DFT results

When N$_2$PtY$_2$ (space group I4/mmm) is calculated with r2SCAN (remark: may be too low, without LO-TO splitting), the phonon cut-off frequency ν$_{max}$ is 641 cm^-1.
We ran r2SCAN on Pb3(AsO4)2 (space group P21/c) and found that its phonon cut-off frequency ν$_{max}$ is 881 cm^-1, its maximum ω$_{LO}$(Γ) is 881 cm^-1, its arithmetic mean of the phonon frequencies is 316 cm^-1, its Debye temperature θ$_D$ from the average phonon frequency is 606 K, its largest frequency gap in the phonon band structure is 269 cm^-1 and its zero-point energy (ZPE) is 58.7 meV atom⁻¹.
We ran r²SCAN+rVV10 on monoclinic Cu(NH<sub>3</sub>)<sub>2</sub>Br (space group C2/c, no. 15) and found that its phonon cut-off frequency ν$_{max}$ is 3435 cm^-1, its maximum ω$_{LO}$(Γ) is 3435 cm^-1, its arithmetic mean of the phonon frequencies is 1160 cm^-1, its Debye temperature θ$_D$ from the average phonon frequency is 2225 K, its largest frequency gap in the phonon band structure is 1611 cm^-1 and its zero-point energy (ZPE) is 215.8 meV atom⁻¹.
We ran r²SCAN+rVV10 on CaSn$_2$SrTe$_4$ (space group P2/m) and found that its phonon cut-off frequency ν$_{max}$ is 192 cm^-1, its maximum ω$_{LO}$(Γ) is 192 cm^-1, its arithmetic mean of the phonon frequencies is 93 cm^-1, its Debye temperature θ$_D$ from the average phonon frequency is 177 K, its largest frequency gap in the phonon band structure is 0 cm^-1 and its zero-point energy (ZPE) is 17.2 meV atom⁻¹.
We ran r²SCAN+rVV10 on Al$_2$Ca$_2$Se$_5$ (space group P$\bar{3}$m1) and found that its phonon cut-off frequency ν$_{max}$ is 474 cm^-1, its maximum ω$_{LO}$(Γ) is 474 cm^-1, its arithmetic mean of the phonon frequencies is 185 cm^-1, its Debye temperature θ$_D$ from the average phonon frequency is 354 K, its largest frequency gap in the phonon band structure is 76 cm^-1 and its zero-point energy (ZPE) is 34.3 meV atom⁻¹.
When CaMg2Rh (space group Pnma) is calculated with r2SCAN, the phonon cut-off frequency ν$_{max}$ is 300 cm^-1, the arithmetic mean of the phonon frequencies is 172 cm^-1, the Debye temperature θ$_D$ from the average phonon frequency is 330 K, the largest frequency gap in the phonon band structure is 0 cm^-1, the zero-point energy (ZPE) is 32.0 meV atom⁻¹ and the gravimetric heat capacity at constant volume (298 K) is 0.488 J/(g K).
We ran r2SCAN on MnNbSe$_4$V (space group Cm) (remark: has imaginary modes; may be too low, without LO-TO splitting) and found that its phonon cut-off frequency ν$_{max}$ is 296 cm^-1.
When CdCu$_2$SSnTe$_3$ (space group Cm) is calculated with r²SCAN+rVV10 (remark: may be too low, without LO-TO splitting), the phonon cut-off frequency ν$_{max}$ is 301 cm^-1.
When Al$_9$Co$_3$Y$_2$ (space group Cmcm) is calculated with r2SCAN, the phonon cut-off frequency ν$_{max}$ is 403 cm^-1, the arithmetic mean of the phonon frequencies is 249 cm^-1, the Debye temperature θ$_D$ from the average phonon frequency is 477 K, the largest frequency gap in the phonon band structure is 0 cm^-1, the zero-point energy (ZPE) is 46.3 meV atom⁻¹ and the gravimetric heat capacity at constant volume (298 K) is 0.514 J/(g K).
When Li$_2$RhF$_6$ (lithium hexafluororhodate(IV)) (space group P4$_2$/mnm) is calculated with r2SCAN (remark: has imaginary modes; may be too low, without LO-TO splitting), the phonon cut-off frequency ν$_{max}$ is 650 cm^-1.
We ran r2SCAN on LaO$_3$ (space group Cmcm) and found that its phonon cut-off frequency ν$_{max}$ is 1229 cm^-1, its arithmetic mean of the phonon frequencies is 317 cm^-1, its Debye temperature θ$_D$ from the average phonon frequency is 608 K, its largest frequency gap in the phonon band structure is 391 cm^-1, its zero-point energy (ZPE) is 59.0 meV atom⁻¹ and its gravimetric heat capacity at constant volume (298 K) is 0.433 J/(g K).
We ran r²SCAN+rVV10 on BiLa$_2$ (space group I4/mmm) and found that its phonon cut-off frequency ν$_{max}$ is 116 cm^-1, its arithmetic mean of the phonon frequencies is 83 cm^-1, its Debye temperature θ$_D$ from the average phonon frequency is 158 K, its largest frequency gap in the phonon band structure is 0 cm^-1, its zero-point energy (ZPE) is 15.4 meV atom⁻¹ and its gravimetric heat capacity at constant volume (298 K) is 0.152 J/(g K).
When defect chalcopyrite cobalt thiogallate is calculated with r2SCAN, the phonon cut-off frequency ν$_{max}$ is 384 cm^-1, the maximum ω$_{LO}$(Γ) is 384 cm^-1, the arithmetic mean of the phonon frequencies is 231 cm^-1, the Debye temperature θ$_D$ from the average phonon frequency is 444 K, the largest frequency gap in the phonon band structure is 35 cm^-1 and the zero-point energy (ZPE) is 43.0 meV atom⁻¹.
We ran r2SCAN on BaO$_4$Sr$_3$ (space group Cmmm) and found that its phonon cut-off frequency ν$_{max}$ is 456 cm^-1, its maximum ω$_{LO}$(Γ) is 456 cm^-1, its arithmetic mean of the phonon frequencies is 203 cm^-1, its Debye temperature θ$_D$ from the average phonon frequency is 390 K, its largest frequency gap in the phonon band structure is 0 cm^-1 and its zero-point energy (ZPE) is 37.8 meV atom⁻¹.
We ran r²SCAN+rVV10 on anti-Th3P4-type Bi$_3$Pr$_4$ and found that its phonon cut-off frequency ν$_{max}$ is 127 cm^-1, its arithmetic mean of the phonon frequencies is 86 cm^-1, its Debye temperature θ$_D$ from the average phonon frequency is 164 K, its largest frequency gap in the phonon band structure is 7 cm^-1, its zero-point energy (ZPE) is 15.9 meV atom⁻¹ and its gravimetric heat capacity at constant volume (298 K) is 0.144 J/(g K).
When Li$_8$NbO$_6$ (space group P$\bar{1}$) is calculated with r2SCAN, the phonon cut-off frequency ν$_{max}$ is 778 cm^-1, the maximum ω$_{LO}$(Γ) is 778 cm^-1, the arithmetic mean of the phonon frequencies is 411 cm^-1, the Debye temperature θ$_D$ from the average phonon frequency is 788 K, the largest frequency gap in the phonon band structure is 15 cm^-1 and the zero-point energy (ZPE) is 76.4 meV atom⁻¹.
We ran r2SCAN on InPdTh (space group P$\bar{6}$2m) and found that its phonon cut-off frequency ν$_{max}$ is 187 cm^-1, its arithmetic mean of the phonon frequencies is 103 cm^-1, its Debye temperature θ$_D$ from the average phonon frequency is 197 K, its largest frequency gap in the phonon band structure is 21 cm^-1, its zero-point energy (ZPE) is 19.1 meV atom⁻¹ and its gravimetric heat capacity at constant volume (298 K) is 0.161 J/(g K).
When InVO$_4$ (indium orthovanadate) (space group Pnc2) is calculated with r2SCAN, the phonon cut-off frequency ν$_{max}$ is 883 cm^-1, the arithmetic mean of the phonon frequencies is 387 cm^-1, the Debye temperature θ$_D$ from the average phonon frequency is 743 K, the largest frequency gap in the phonon band structure is 16 cm^-1, the zero-point energy (ZPE) is 72.0 meV atom⁻¹ and the gravimetric heat capacity at constant volume (298 K) is 0.480 J/(g K).
We ran r2SCAN on O$_{19}$Sb$_6$Sr$_4$ (space group I23) and found that its phonon cut-off frequency ν$_{max}$ is 798 cm^-1, its arithmetic mean of the phonon frequencies is 368 cm^-1, its Debye temperature θ$_D$ from the average phonon frequency is 706 K, its largest frequency gap in the phonon band structure is 31 cm^-1, its zero-point energy (ZPE) is 68.5 meV atom⁻¹ and its gravimetric heat capacity at constant volume (298 K) is 0.392 J/(g K).
We ran r2SCAN on InO$_4$Ru (space group P2/c) and found that its phonon cut-off frequency ν$_{max}$ is 768 cm^-1, its arithmetic mean of the phonon frequencies is 370 cm^-1, its Debye temperature θ$_D$ from the average phonon frequency is 710 K, its largest frequency gap in the phonon band structure is 23 cm^-1, its zero-point energy (ZPE) is 68.8 meV atom⁻¹ and its gravimetric heat capacity at constant volume (298 K) is 0.403 J/(g K).
We ran r2SCAN on Cu$_3$MnSe$_4$ (space group I$\bar{4}$2m) and found that its phonon cut-off frequency ν$_{max}$ is 248 cm^-1, its arithmetic mean of the phonon frequencies is 144 cm^-1, its Debye temperature θ$_D$ from the average phonon frequency is 276 K, its largest frequency gap in the phonon band structure is 30 cm^-1, its zero-point energy (ZPE) is 26.8 meV atom⁻¹ and its gravimetric heat capacity at constant volume (298 K) is 0.338 J/(g K).
When Sr2CuRuO6 (space group C2/m) is calculated with r2SCAN (remark: may be too low, without LO-TO splitting), the phonon cut-off frequency ν$_{max}$ is 694 cm^-1.
When B$_4$V$_3$ (space group Immm) is calculated with r2SCAN, the phonon cut-off frequency ν$_{max}$ is 926 cm^-1, the arithmetic mean of the phonon frequencies is 507 cm^-1, the Debye temperature θ$_D$ from the average phonon frequency is 973 K, the largest frequency gap in the phonon band structure is 116 cm^-1, the zero-point energy (ZPE) is 94.3 meV atom⁻¹ and the gravimetric heat capacity at constant volume (298 K) is 0.557 J/(g K).
We ran r²SCAN+U on B$_4$O$_7$V (space group Cmcm) and found that its phonon cut-off frequency ν$_{max}$ is 1310 cm^-1, its maximum ω$_{LO}$(Γ) is 1310 cm^-1, its arithmetic mean of the phonon frequencies is 655 cm^-1, its Debye temperature θ$_D$ from the average phonon frequency is 1257 K, its largest frequency gap in the phonon band structure is 0 cm^-1 and its zero-point energy (ZPE) is 121.8 meV atom⁻¹.
We ran r2SCAN on MgRuO4 (space group P21/c) (remark: may be too low, without LO-TO splitting) and found that its phonon cut-off frequency ν$_{max}$ is 765 cm^-1.
When double perovskite Ca$_2$CoO$_6$Re is calculated with r²SCAN+U (remark: may be too low, without LO-TO splitting), the phonon cut-off frequency ν$_{max}$ is 786 cm^-1.
When L12 MnPt$_3$ is calculated with r2SCAN, the phonon cut-off frequency ν$_{max}$ is 217 cm^-1, the arithmetic mean of the phonon frequencies is 140 cm^-1, the Debye temperature θ$_D$ from the average phonon frequency is 268 K, the largest frequency gap in the phonon band structure is 0 cm^-1, the zero-point energy (ZPE) is 26.0 meV atom⁻¹ and the gravimetric heat capacity at constant volume (298 K) is 0.149 J/(g K).
We ran r2SCAN on Ba2Cu2Cd2S5 (space group C2/m) and found that its phonon cut-off frequency ν$_{max}$ is 306 cm^-1, its maximum ω$_{LO}$(Γ) is 306 cm^-1, its arithmetic mean of the phonon frequencies is 153 cm^-1, its Debye temperature θ$_D$ from the average phonon frequency is 294 K, its largest frequency gap in the phonon band structure is 23 cm^-1 and its zero-point energy (ZPE) is 28.5 meV atom⁻¹.
We ran r2SCAN on O$_{13}$Te$_6$Zn (space group R$\bar{3}$) and found that its phonon cut-off frequency ν$_{max}$ is 791 cm^-1, its maximum ω$_{LO}$(Γ) is 789 cm^-1, its arithmetic mean of the phonon frequencies is 322 cm^-1, its Debye temperature θ$_D$ from the average phonon frequency is 619 K, its largest frequency gap in the phonon band structure is 45 cm^-1 and its zero-point energy (ZPE) is 60.0 meV atom⁻¹.
We ran r²SCAN+U on Ba$_2$MnO$_7$Si$_2$ (space group P$\bar{4}$2$_1$m) and found that its phonon cut-off frequency ν$_{max}$ is 1045 cm^-1, its maximum ω$_{LO}$(Γ) is 1041 cm^-1, its arithmetic mean of the phonon frequencies is 398 cm^-1, its Debye temperature θ$_D$ from the average phonon frequency is 764 K, its largest frequency gap in the phonon band structure is 170 cm^-1 and its zero-point energy (ZPE) is 74.1 meV atom⁻¹.
We ran r2SCAN on Na4ScSbO6 (space group C2) and found that its phonon cut-off frequency ν$_{max}$ is 649 cm^-1, its maximum ω$_{LO}$(Γ) is 649 cm^-1, its arithmetic mean of the phonon frequencies is 329 cm^-1, its Debye temperature θ$_D$ from the average phonon frequency is 632 K, its largest frequency gap in the phonon band structure is 0 cm^-1 and its zero-point energy (ZPE) is 61.3 meV atom⁻¹.
When CLa$_2$O$_7$Si (space group P$\bar{1}$) is calculated with r2SCAN, the phonon cut-off frequency ν$_{max}$ is 1525 cm^-1, the maximum ω$_{LO}$(Γ) is 1525 cm^-1, the arithmetic mean of the phonon frequencies is 470 cm^-1, the Debye temperature θ$_D$ from the average phonon frequency is 902 K, the largest frequency gap in the phonon band structure is 289 cm^-1 and the zero-point energy (ZPE) is 87.5 meV atom⁻¹.